DFT results

At the GGA-PBEsol level, the band of the O-C stretch of CH3 bonded to O (mixed with the Hf-O stretch of O bonded to C and Hf; the highest in wavenumber of 3 such; one mode per cell) at the reacting site before the step O-Hf(OMe)3* + H2O → O-Hf(OH)(OMe)2* + MeOH (earlier: Hf(OMe)4 monomer binds at O-H and loses OMe as MeOH) on low-cristobalite SiO2(101) (single-silanol coverage: 4.9 nm⁻²) (1.6 nm² cell) shows an avg. bond length (stretching bonds) of 1.395 Å.